hafnium(IV) silicate (HfSiO₄) (I4₁/amd), vacancy–silicon defect pair (V_Hf–Si_Hf), C2-symmetric defect with net charge -4 by PBEsol at r²SCAN's lattice → mean distance from Si to 2 O neighbours (for the defect's Si) 1.603 Å
alpha-aluminum(III) oxide (R3̄c), silicon–calcium defect pair (Si_Al–Ca_Al), C1-symmetric defect with net charge -2 by r²SCAN → mean distance from Si to 2 O neighbours (for the defect's Si) 1.684 Å, net spin moment 0 μB